Task: estimate the r2SCAN+rVV10 result for tetragonal La4 Nb3 O16 V1 (001) (P-4).
Answer: surface energy 0.93 J/m²

Q: What does r2SCAN+rVV10 give for rhombohedral S1 Se4 Zn5 (11-23) (R3m)?
A: The surface energy is 0.70 J/m².

Task: estimate the DFT-r2SCAN result for trigonal Ag1 Ca6 Pd2 (P-31m).
Answer: density 3.11 g/cm³, energy above competing phases 100 meV/atom, cohesive energy 2.97 eV/atom and states at Fermi level 0.63 per eV per atom

Q: What does DFT-r2SCAN give for rhombohedral B2 Mg1 O6 Ra2 (0001) (R-3m)?
A: The surface energy is 0.36 J/m².